Computed values

Task: estimate the DFT (r2SCAN) result for LuSi/Si(001), with B segregation.
Answer: specific interfacial energy 1.17 J/m^2